DFT results

Formula & Method & Remark & Result \\
\hline
oxygen adsorbed on a single atomic layer of palladium on ruthenium (0001) subjected to +0.8% strain & HSE06 (VASP, free layers: 2, layers: 4) & - & differential adsorption energy of oxygen on going from 1/2 to 1 monolayer 1.55 eV \\
oxygen on Co(0001) at +2% strain & RPA (VASP) & - & differential adsorption energy of oxygen on going from 1/2 to 1 monolayer -0.8 eV \\
O adsorbed on a Nb/Ir/Nb(110) sandwich structure strained by -2% & r2SCAN (our DFT code, free layers: 2, k points: 12, layers: 4) & - & differential adsorption energy of oxygen on going from 1/2 to 1 monolayer -4.07 eV \\
oxygen on a monolayer of Pt on Pd on Pt(111) at +3% strain & the mean of r2SCAN and BEEF-vdW & - & differential adsorption energy of oxygen on going from 1/2 to 1 monolayer 0.18 eV; energy of interchanging the first and second layers of the O-covered surface -0.018 eV per atom \\
O adsorbed on a W/Mo/W(110) sandwich structure strained by +1% & r2SCAN (VASP, four layers) & - & differential adsorption energy of oxygen on going from 1/2 to 1 monolayer -3.74 eV \\
oxygen adsorbed on a single atomic layer of iridium on palladium (111) subjected to +4% strain & the mean of r2SCAN and BEEF-vdW & - & differential adsorption energy of oxygen on going from 1/2 to 1 monolayer -1.21 eV; energy of interchanging the first and second layers of the O-covered surface 0.13 eV per atom \\
oxygen adsorbed on a single atomic layer of cobalt on iridium (111) subjected to -4.8% strain & BEEF-vdW (Quantum ESPRESSO, free layers: 2, k points: 12, layers: 4) & - & differential adsorption energy of oxygen on going from 1/2 to 1 monolayer -1.71 eV \\
O adsorbed on an Al/Pt/Al(111) sandwich structure strained by +2% & the mean of r2SCAN and BEEF-vdW & - & differential adsorption energy of oxygen on going from 1/2 to 1 monolayer -5.55 eV; energy of interchanging the first and second layers of the O-covered surface 2.7 eV per atom \\
oxygen on a monolayer of Re on Co on Ru(0001) & the mean of r2SCAN and BEEF-vdW & - & differential adsorption energy of oxygen on going from 1/2 to 1 monolayer -3.13 eV; energy of interchanging the first and second layers of the O-covered surface -0.12 eV per atom \\
oxygen on a monolayer of Al on Zn(0001) at +2% strain & the mean of r2SCAN and BEEF-vdW & a layer is far from its own lattice & differential adsorption energy of oxygen on going from 1/2 to 1 monolayer -4.50 eV \\
chemisorbed oxygen on Ru(0001) with +5% lattice strain & BEEF-vdW (Quantum ESPRESSO, free layers: 2, k points: 12, layers: 4) & - & differential adsorption energy of oxygen on going from 1/2 to 1 monolayer -1.85 eV \\
oxygen on Os(0001) at +0.5% strain & BEEF-vdW (Quantum ESPRESSO, free layers: 2, k points: 18, layers: 4) & - & differential adsorption energy of oxygen on going from 1/2 to 1 monolayer -1.48 eV \\
oxygen adsorbed on a single atomic layer of technetium on ruthenium (0001) subjected to +2% strain & HSE06 (our DFT code) & - & differential adsorption energy of oxygen on going from 1/2 to 1 monolayer -2.87 eV \\
O adsorbed on monolayer Tc on Co/Rh(111) & the mean of r2SCAN and BEEF-vdW & - & differential adsorption energy of oxygen on going from 1/2 to 1 monolayer -2.95 eV; energy of interchanging the first and second layers of the O-covered surface 0.15 eV per atom \\
O adsorbed on monolayer Ir on Ru/Os(0001) & r2SCAN (our DFT code, cutoff ev: 700) & - & differential adsorption energy of oxygen on going from 1/2 to 1 monolayer -0.25 eV \\
oxygen adlayer on Os(0001) with the second metal layer replaced by Ru & RPA (GPAW) & - & differential adsorption energy of oxygen on going from 1/2 to 1 monolayer -1.63 eV \\
oxygen adsorbed on a single atomic layer of copper on ruthenium (0001) subjected to +3% strain & HSE06 (VASP) & - & differential adsorption energy of oxygen on going from 1/2 to 1 monolayer 0.99 eV \\
O adlayer on a monolayer Ir film atop Pt on Pd(111) under an imposed strain of +4% & RPA (VASP, free layers: 2, k points: 12, layers: 4) & - & differential adsorption energy of oxygen on going from 1/2 to 1 monolayer -1.32 eV \\
oxygen adsorbed on a single atomic layer of aluminum on gold (111) subjected to +2% strain & the mean of r2SCAN and BEEF-vdW & - & differential adsorption energy of oxygen on going from 1/2 to 1 monolayer -5.83 eV; energy of interchanging the first and second layers of the O-covered surface 1.8 eV per atom \\
oxygen on Re(0001) at +5% strain & RPA (VASP) & - & differential adsorption energy of oxygen on going from 1/2 to 1 monolayer -3.38 eV \\